Computed values

Formula, Space group, System, Theory, Remark, Result
rhombohedral ordered Ta0.25Nb0.75Co2, R3m, +3% (0001) biaxial strain, CHGNet 0.3.0 (machine-learned potential), -, strain energy E_s 15.37 meV atom⁻¹; average of the two in-plane principal stresses (tension taken as positive) 6.266 GPa
hexagonal In2SnTi12Tl, P-6m2, +2.25% [0001] uniaxial strain, DFT-PBE, doubtful: it includes the strain energy of another functional's geometry, strain energy E_s -1.204 meV atom⁻¹
trigonal Al5InSb6, P31m, -1.2% (10-10) biaxial strain, MACE-MPA-0+D3(BJ) (machine-learned potential), -, strain energy E_s 2.462 meV atom⁻¹; average of the two in-plane principal stresses (tension taken as positive) -1.109 GPa
rhombohedral ordered Ge0.125Si0.875, R3m, "+1.6% equibiaxial strain in (0001), other strain components zero", PET-OMat-S (machine-learned potential), -, strain energy E_s 6.917 meV atom⁻¹; average of the two in-plane principal stresses (tension taken as positive) 3.204 GPa
cubic AuInMnNi, F-43m, under +3.38% shear between [110] and [001], MACE-MPA-0 (machine-learned potential), -, strain energy E_s 2.558 meV atom⁻¹; shear stress 1.492 GPa
trigonal GeMgN2, P3m1, +1% (0001) biaxial strain, PET-MAD-S 1.6 (machine-learned potential), -, strain energy E_s 2.423 meV atom⁻¹; average of the two in-plane principal stresses (tension taken as positive) 3.183 GPa
monoclinic Al6Cu3Mn2Re, C2/m, +4.5% [001] uniaxial strain, PET-OMat-S (machine-learned potential), -, strain energy E_s 7.490 meV atom⁻¹; uniaxial tensile stress (negative in compression) 3.898 GPa
orthorhombic Ba2BiMn2Sb3, Immm, -3% (001) biaxial strain, PET-OMat-S (machine-learned potential), -, strain energy E_s 8.531 meV atom⁻¹; average of the two in-plane principal stresses (tension taken as positive) -1.449 GPa
hexagonal TeZn, P6_422, +1.5% (0001) biaxial strain, DFT (r2SCAN), -, strain energy E_s 2.733 meV atom⁻¹; average of the two in-plane principal stresses (tension taken as positive) 1.339 GPa
MoSi2C3, Imm2, "-2.25% uniaxial strain along [100], other dimensions held", MACE-MPA-0 (machine-learned potential), -, strain energy E_s 5.983 meV atom⁻¹; uniaxial tensile stress (negative in compression) -7.502 GPa
monoclinic CdHgSTe, P2, "+3% equibiaxial strain in (100), other strain components zero", DFT-PBE, doubtful, strain energy E_s 9.817 meV atom⁻¹
cubic Mg3MnO4, Pm-3m, +2% (001) biaxial strain, PET-OMat-S (machine-learned potential), -, strain energy E_s 6.203 meV atom⁻¹; average of the two in-plane principal stresses (tension taken as positive) 4.650 GPa
InAl2P3, P3m1, "+2% uniaxial strain along [1-100], other dimensions held", DFT-PBE, -, strain energy E_s 3.674 meV atom⁻¹; uniaxial tensile stress (negative in compression) 2.602 GPa
hexagonal ordered W0.75Mo0.25Se2, P-6m2, -0.75% [1-100] uniaxial strain, rev-vdW-DF2, -, strain energy E_s 0.658 meV atom⁻¹; uniaxial tensile stress (negative in compression) -1.331 GPa
orthorhombic AsCa3Sb, Pmm2, +1% (001) biaxial strain, LAK, -, strain energy E_s 1.638 meV atom⁻¹; average of the two in-plane principal stresses (tension taken as positive) 0.670 GPa
monoclinic ordered Hf0.25Ti0.75Si, Pm, -1.2% [001] uniaxial strain, MACE-MPA-0 (machine-learned potential), -, strain energy E_s 0.974 meV atom⁻¹; uniaxial tensile stress (negative in compression) -1.693 GPa
cubic F6K2Si, -, +1.5% [111] uniaxial strain, DFT (LDA), -, strain energy E_s 0.194 meV atom⁻¹; uniaxial tensile stress (negative in compression) 0.566 GPa
trigonal ordered WSe1.25Te0.75, P3m1, -0.75% [1-100] uniaxial strain, PBE+D3(BJ), -, strain energy E_s 0.685 meV atom⁻¹; uniaxial tensile stress (negative in compression) -1.319 GPa
trigonal AgCoCuPd, P3m1, +2.4% (0001) biaxial strain, EAM (force field), -, strain energy E_s 8.369 meV atom⁻¹; average of the two in-plane principal stresses (tension taken as positive) 3.383 GPa
S6TiZr2, -, "nanosheet, uniaxially strained in-plane by +2.4%, normal to a shortest lattice vector, remaining dimensions unchanged", DFT-PBEsol, -, strain energy E_s 4.984 meV atom⁻¹; uniaxial stress as force per unit width (positive for tension) 1.800 N/m
WS2, P63/mmc, -3% biaxial strain in the (0001) plane, GFN1-xTB (tight binding), -, strain energy E_s 24.47 meV atom⁻¹; average of the two in-plane principal stresses (tension taken as positive) -8.031 GPa
pyrite-type CdS2, -, +3% [111] uniaxial strain, optB88-vdW, -, strain energy E_s 3.987 meV atom⁻¹; uniaxial tensile stress (negative in compression) 1.988 GPa
HfSe2, -, "sheet, +0.5% biaxial strain in its plane", DFT-PBEsol, -, "strain energy E_s 0.646 meV atom⁻¹; average in-plane stress σ_2D (+ tensile, − compressive) 0.542 N/m"
rock-salt FRb, -, "-3% equibiaxial strain in (110), other strain components zero", RPBE+D3, -, strain energy E_s 8.964 meV atom⁻¹; average of the two in-plane principal stresses (tension taken as positive) -1.710 GPa
tetragonal Bi2O6Zn, P4_2/mnm, +1% (001) biaxial strain, DFT-PBE, -, strain energy E_s 1.131 meV atom⁻¹; average of the two in-plane principal stresses (tension taken as positive) 1.603 GPa
orthorhombic ordered Sn0.2Si0.3Ge0.5, Imm2, -2% (001) biaxial strain, DFT-PBE, -, strain energy E_s 7.405 meV atom⁻¹; average of the two in-plane principal stresses (tension taken as positive) -2.377 GPa
Fe2Pt2PdNi3, Pmm2, -4.5% uniaxial strain along [001], EAM (force field), -, strain energy E_s 5.540 meV atom⁻¹; uniaxial tensile stress (negative in compression) -2.760 GPa
hexagonal GeO2, -, "+2.4% equibiaxial strain in (0001), other strain components zero", DFT-PBE, -, strain energy E_s 4.084 meV atom⁻¹; average of the two in-plane principal stresses (tension taken as positive) 1.852 GPa
SnSi3C4, P3m1, +2.25% biaxial strain in the (0001) plane, GFN1-xTB (tight binding), -, strain energy E_s 17.42 meV atom⁻¹; average of the two in-plane principal stresses (tension taken as positive) 10.13 GPa
FeNiB2, P21/m, +0.75% uniaxial strain along [100], MACE-MPA-0 (machine-learned potential), -, strain energy E_s 0.433 meV atom⁻¹; uniaxial tensile stress (negative in compression) 2.304 GPa
orthorhombic CoRu7, Amm2, "+1% strain along the [001] axis, no transverse cell relaxation", GFN1-xTB (tight binding), -, strain energy E_s 1.660 meV atom⁻¹; uniaxial tensile stress (negative in compression) 3.577 GPa
α-Ti, P6_3/mmc, +0.8% (0001) biaxial strain, GFN1-xTB (tight binding), -, strain energy E_s 2.564 meV atom⁻¹; average of the two in-plane principal stresses (tension taken as positive) 2.015 GPa